Computed values

Formula; System; Functional; Force on MgF at 6.94 fs (positive back toward the surface) [eV/Å]; Force on MgF at 14.3 fs (positive back toward the surface) [eV/Å]; Force on MgF at 21.82 fs (positive back toward the surface) [eV/Å]; Force on MgF at 29.54 fs (positive back toward the surface) [eV/Å]; Force on MgF at 37.98 fs (positive back toward the surface) [eV/Å]; Force on MgF at 47.43 fs (positive back toward the surface) [eV/Å]
fluorinated MgO(111), with 13.1 bridging F per nm²; recoil ejection of MgF from the surface, kick along the outward normal to the group MgF as a whole with ligands that it shared with its neighbours, which has 3 Mg-O, 2 Mg-F and 2 F-Mg bonds to the surface and whose Mg lies 0.96 Å below the highest atom, 0.91 nm² cell at 0 K, one trajectory after a recoil of 14.01 eV; r2SCAN molecular dynamics; 4.21; 2.67; 1.98; 2.13; 2.30; 2.46